Simulation summary

A film, in (010) orientation, of ReTi (~9 Å thick ({110} of the parent cubic lattice), outermost Ti replaced by Al) was studied in DFT-LDA, where its work function equals 4.82 eV.
Within DFT (PBEsol), the (112̄0) facet of AlB2-type HfB₂ in P6/mmm, hexagonal (slab thickness = 6.3 Å) is found to have a work function of 4.32 eV. As measured, HfB2 (P6/mmm) has a work function of 3.83 eV.
Within DFT (PBE), a (100) film of TiGa3 (about 8 Å thick, with Si for the outermost Ga) is found to have a work function of 4.44 eV.
Within DFT (PBEsol), a film, in (100) orientation, of FeLaSi (slab thickness of about 8 Å, indexed in the ordered cell, La atoms nearest the surface replaced with Li) is found to have a work function of 4.02 eV.